Simulation summary

amorphous InGaZnO4 (a-InGaZnO4), O atom (bonded to 3 In and 1 Ga; 3.26 Å from the defect) at interstitial H (charge -1; as H on metal; nearest metals In at 1.8 Å, In at 2.0 Å, Ga at 3.0 Å, Ga at 3.0 Å and In at 3.1 Å) by HSE06 on r2SCAN geometries (remark: such values missed their lab check; a learned potential made the glass; usually not the lowest form at this charge; includes a lasting rearrangement of the glass) => NQCC C_Q for ¹⁷O 2.67 MHz